Calculated properties

Pb3SeO6 in Cmcm, at 3 GPa by rVV10 (remark: doubtful) -> directionally averaged hole effective mass (harmonic mean) 1.662 m₀
ZrS2 in P21/c, -2.4% biaxial strain in the (001) plane by DFT-PBEsol -> directionally averaged hole effective mass (harmonic mean) 0.411 m₀, E_strain 10.07 meV/atom, mean biaxial stress (tension positive) -3.319 GPa
ordered In0.2Al0.8Sb in R3m by r2SCAN+rVV10 -> directionally averaged hole effective mass (harmonic mean) 0.202 m₀
SnPbO2 in P4/nmm by rev-vdW-DF2 -> directionally averaged hole effective mass (harmonic mean) 2.034 m₀
Sn4S2SeTe in Pm, -0.5% biaxial strain in the (100) plane by DFT (LDA) -> directionally averaged hole effective mass (harmonic mean) 0.567 m₀
HfSiO4 in C2, on the lattice of TiSiO4 by PBEsol+U (remark: doubtful) -> directionally averaged hole effective mass (harmonic mean) 2.671 m₀
PCl3 in R-3, at 1 GPa by rSCAN -> directionally averaged hole effective mass (harmonic mean) 1.583 m₀
Ag2AlGaS4 in I-4 by DFT-PBEsol -> directionally averaged hole effective mass (harmonic mean) 0.525 m₀, polycrystalline shear modulus in the Voigt-Reuss-Hill approximation 21.52 GPa, Hill-averaged Young's modulus 58.84 GPa, elastic tensor component C11 94.97 GPa, elastic tensor component C12 65.81 GPa